DFT results

At the PBEsol level, Fr2NiH4 (I4/mmm, No. 139) shows an elastic constant C33 of 27.91 GPa, an elastic constant C44 of 5.68 GPa, a Poisson's ratio (Hill average) of 0.331, a longitudinal speed of sound in a polycrystal of 1.954 km/s, a transverse speed of sound in a polycrystal of 0.983 km/s and an elastic Debye temperature of 115.4 K.
At the PBEsol level, Au4Si (P4/nmm, No. 129) shows a volume of 17.3 Å³ per atom.
At the HSE06 level, nickel carbide (Ni3C) (P6322, No. 182) ((10-10) biaxial strain, ε = +2.25%) shows a density of states within about 0.2 eV of the Fermi level of 0.385 states/eV per atom, an energy relative to the unstrained cell of 8.777 meV/atom and a mean in-plane stress, positive in tension of 6.697 GPa.
At the HSE06 level, cobalt (Co) (P4132, No. 213) ((001) biaxial strain, ε = -2.4%) shows a theoretical band gap of 0.00 eV. When unstrained Co (phase not stated) is measured, the band gap is 0 eV (a metal, no gap).
At the PBEsol level, indium tantalate (InTaO4) (P21212, No. 18) shows an energy relative to the P2/c order of 69.16 meV/atom.
At the LDA level, Co2S (Cmcm, No. 63) (+1.5% shear, axes [001] and [100]) shows a density of states within about 0.2 eV of the Fermi level of 0.971 states/eV per atom.
At the OFR2 level, MgSrCaFeO6 (F-43m) shows a net magnetic moment of 0.40 μB per atom.
According to PBEsol+D3(BJ), HgSbAs (P3m1, No. 156) has a density of states within about 0.2 eV of the Fermi level of 0.301 states/eV per atom.